Calculated properties

r2SCAN gives Ca6MgGa5 (space group Cmmm) a unscreened plasma energy of free electrons of 4.77 eV, a least unscreened plasma energy over polarisations of 4.06 eV, a lowest plasmon of 11.13 eV, a plasmonic quality −ε1/ε2 at 633 nm of 0.52, a sunlight absorbed by an opaque piece of 34 % and a daylight through a 10 nm film of 33 %. r2SCAN gives RhIr5 (space group Cmmm) a unscreened plasma energy of free electrons of 9.20 eV, a least unscreened plasma energy over polarisations of 8.73 eV, a plasmonic quality −ε1/ε2 at 633 nm of 0.63, a sunlight absorbed by an opaque piece of 20 %, a daylight through a 10 nm film of 9 % and a width of hyperbolic range of 0.00 eV. r2SCAN gives MgPt7As2 (space group I4/mmm) a unscreened plasma energy of free electrons of 5.28 eV, a least unscreened plasma energy over polarisations of 5.10 eV, a lowest plasmon of 17.20 eV, a plasmonic quality −ε1/ε2 at 633 nm of 0.11, a sunlight absorbed by an opaque piece of 37 % and a daylight through a 10 nm film of 19 %. r2SCAN predicts that HfCoRh2 (space group P4/mmm) has a unscreened plasma energy of free electrons of 4.93 eV, a least unscreened plasma energy over polarisations of 4.88 eV, a lowest plasmon of 10.20 eV, a sunlight absorbed by an opaque piece of 45 %, a daylight through a 10 nm film of 17 % and a width of hyperbolic range of 0.00 eV. r2SCAN predicts that LiIn (space group Fd-3m) has a unscreened plasma energy of free electrons of 2.83 eV, a lowest plasmon of 11.49 eV, a sunlight absorbed by an opaque piece of 41 %, a daylight through a 10 nm film of 11 % and a mean interband ε2 from 800 to 2500 nm of 27. r2SCAN gives Ni9SnSi2 (space group P4/mmm) a unscreened plasma energy of free electrons of 1.96 eV, a least unscreened plasma energy over polarisations of 1.72 eV, a lowest plasmon of 18.75 eV, a plasmonic quality −ε1/ε2 at 633 nm of 0.55, a sunlight absorbed by an opaque piece of 34 % and a daylight through a 10 nm film of 21 %. r2SCAN predicts that BaCa3Al8 (space group R3m) has a unscreened plasma energy of free electrons of 4.85 eV, a least unscreened plasma energy over polarisations of 4.57 eV, a lowest plasmon of 12.40 eV, a plasmonic quality −ε1/ε2 at 633 nm of 0.42, a sunlight absorbed by an opaque piece of 34 % and a daylight through a 10 nm film of 25 %. r2SCAN gives NbRhPt4 (space group C2/m) a unscreened plasma energy of free electrons of 4.54 eV, a least unscreened plasma energy over polarisations of 4.43 eV, a plasmonic quality −ε1/ε2 at 633 nm of 0.03, a sunlight absorbed by an opaque piece of 33 %, a daylight through a 10 nm film of 12 % and a width of hyperbolic range of 0.00 eV.